SevenNet-0 (machine-learned potential) run on TiVPd4 [C2/m, monoclinic] finished: alloy formation enthalpy from the Immm parent compounds VPd2 and TiPd2 = -18.51 meV atom⁻¹